Computed values

## tetragonal Fe3CuAl4 (I4/mmm)
PBEsol results
volume: 11.8 Å³ per atom

## tetragonal MgCu2Ag (P4mm)
r2SCAN results
volume: 15.1 Å³ per atom

## triclinic Ba2In2SnN4 (P-1)
r2SCAN results
volume: 23.6 Å³ per atom

## triclinic CuZn9O10 (P1)
r2SCAN+U+rVV10 results
volume: 11.7 Å³ per atom

## hexagonal Mn3Bi (P6_3/mmc)
r2SCAN results
volume: 18.4 Å³ per atom

## orthorhombic Y4TiSb5 (Pmma)
r2SCAN+rVV10 results
volume: 29.9 Å³ per atom

## monoclinic B4C (tetraboron carbide) (Cc)
r2SCAN results
volume: 7.2 Å³ per atom

## monoclinic BiVSiO6 (Pc)
r2SCAN+rVV10 results
volume: 15.3 Å³ per atom

## monoclinic BaBiSbSe2 (P2_1/m)
r2SCAN results
volume: 35.5 Å³ per atom

## chalcopyrite zinc tin nitride
PBEsol results
volume: 13.4 Å³ per atom

## triclinic K2RuNb3O11 (P1)
r2SCAN results
volume: 12.4 Å³ per atom

## monoclinic NbRuWTe6 (P2_1)
r2SCAN+rVV10 results
volume: 27.0 Å³ per atom